Simulation summary

rev-vdW-DF2 gives adsorbed atomic F on Si-terminated, (112)-oriented tetragonal WSi2 predosed with O to a coverage of 12.9 × 10¹⁴ atoms/cm² (1.24 nm² cell) (remark: the surface itself rearranges; may include a further rebuilding of the surface) a shortest F–Si bond length between adsorbate and surface of 1.58 Å.